First-principles data

Crystal & Space group & System & Method & Remark & Result \\
\hline
C$_{2}$Hf$_{4}$N$_{3}$Nb(010) surface & Cm & film 6.8 angstroms in thickness & r²SCAN & - & calculated band gap 0.00 eV \\
C$_{2}$CaF$_{6}$O$_{6}$S$_{2}$ & R$\bar{3}$ & two-dimensional (2D) nanosheet, 2 ML & r2SCAN+D3(BJ) & - & cleavage energy 0.10 J/m2 \\
InSnTe & R-3m & - & LDA & doubtful: the gap is so narrow that the bands may be inverted & hole mass (harmonic mean over directions) 0.794 m_e \\
Mn2AlSi & I4/mmm & (100) surface, 5.6 Å film & r2SCAN+rVV10 & - & density of states within about 0.2 eV of the Fermi level 0.401 states/eV per atom; spin polarisation near the Fermi level -31.58 %; largest spin moment on one atom 3.610 μB \\
C$_{3}$Ga$_{2}$Hf$_{8}$N$_{3}$ & P$\bar{3}$m1 & neutral N vacancy (site 2 of 2), supercell size: 48 atoms, reference: pure elements & HSE06 & doubtful: it includes the strain energy of another functional's geometry & formation energy 4.32 eV \\
BaBi$_{2}$O$_{4}$ & R$\bar{3}$m & two-dimensional (2D) nanosheet, 3 ML & PBEsol+D3(BJ) & - & ionization energy 4.58 eV \\
AtHfN & - & O-on-N substitution in a sheet, sublattice concentration 1/8 & r2SCAN+D3(BJ) & doubtful & work function 3.13 eV \\
CrCu$_{2}$Se$_{4}$ & P$\bar{4}$2m & - & PBEsol+DMFT & - & largest lasting moment of a d shell in the paramagnet 0.151 μB; largest instantaneous moment of a d shell 1.921 μB; mass enhancement of the quasiparticles 1.111 \\
Mo2N3 & Cm & neutral Mo vacancy (site 1 of 3), 30-atom cell, N-rich & MACE-MPA-0 (machine-learned potential) & - & formation energy 2.44 eV \\
AuCuPd$_{3}$(001) surface & C2/c & film 8.9 angstroms in thickness & LDA & - & density of states within about 0.2 eV of the Fermi level 1.280 states/eV per atom \\
AlAs$_{2}$In$_{2}$Sb(010) surface & Cm & film 8.6 angstroms in thickness & HSE12 & - & calculated smallest direct gap 2.006 eV \\
Ge$_{3}$Se$_{8}$Sn & C2 & - & HSE06 & - & formation energy -0.33 eV/atom \\
CuF$_{6}$NiSr & C2 & - & PBEsol & - & lowest optical phonon at the zone centre (negative if imaginary) 82.73 cm⁻¹ \\
Au5Ag2In3 & C2/c & (001) surface, 5.2 Å film & r²SCAN & doubtful & density of states within about 0.2 eV of the Fermi level 0.301 states/eV per atom \\
Pd$_{2}$Sr$_{2}$Zn$_{3}$(110) surface & C2/m & film 11.4 angstroms in thickness & r2SCAN+D3(BJ)-ATM & - & surface energy 1.16 J/m2 \\
Rh$_{2}$Ru & P$\bar{3}$m1 & neutral interstitial H, calculated in a cell of 27 atoms & MGGAC & - & density of states within about 0.4 eV of the Fermi level 1.054 states/eV per atom \\